First-principles data

r2SCAN+rVV10 run on Ag₂ZnC₂O₆ (R3̄) finished: formation energy from the elements = -1.18 eV per atom
r2SCAN meta-GGA run on cadmium hafnate (R3̄) finished: incompressibility = 157 GPa
r2SCAN+rVV10 run on RbCuTe3 (P21/c), (10-1) surface finished: surface energy γ = 0.26 J/m^2
r2SCAN+rVV10 run on InYTe₃ (Ama2) finished: magnetic moment = 0.00 μB per atom
r2SCAN meta-GGA run on Mg₂Tl₃F₇ (I4/mmm) finished: elongation of the crystal's equilibrium form = 1, flatness of the Wulff polyhedron = 3.62, surface area fraction of the dominant form on the equilibrium crystal shape = 66 %, surface energy weighted by Wulff facet area fractions = 0.21 J/m^2, nanoparticle formation energy (size 5 nm) = -2.841 eV per atom, equilibrium morphology sphericity = 0.69
r2SCAN+rVV10 run on Al₃AgAs₂Te₂ (C2) finished: atomic volume = 26.2 Å^3/atom
r2SCAN meta-GGA run on Pd₇Fe₅ (C2/m) finished: incompressibility = 176 GPa
r2SCAN+rVV10 run on WSn₁₁Pb₄Te₁₆(101̄) surface (I4/mmm) finished: surface energy γ = 0.36 J/m^2
r2SCAN meta-GGA run on Pd₅Se(211̄) surface (C2/m) finished: electron work function = 5.02 eV
r2SCAN meta-GGA run on Nb5Ga (Cmmm) finished: incompressibility = 171 GPa
r2SCANh run on Mg₂SnGeS₆O₂₄ (R3) finished: atomic volume = 12.7 Å^3/atom
r2SCAN meta-GGA run on scandium disilicate(010) surface (P1̄) (remark: with the H2O split) finished: E_ads(H₂O) on a metal or metalloid ion = -1.33 eV, cation-site adsorption energy of H₂O relative to that of NH₃ = -0.07 eV
r2SCAN meta-GGA run on ZnMn₂C (P6₃/mmc) finished: atomic volume = 11.4 Å^3/atom
the study of a defect (r2SCAN, against HSE06's band edges) run on LiBaAs (P-6m2), interstitial H finished: ΔE_f of the defect at midgap under optimal growth conditions for its formation = 0.30 eV
r2SCAN meta-GGA run on ZrSrTeO₆(101̄1) surface (P312) (remark: may be polar) finished: surface energy γ = 0.98 J/m^2
r2SCAN meta-GGA run on MoTc2B (Cmcm), (021) surface finished: electron work function = 4.62 eV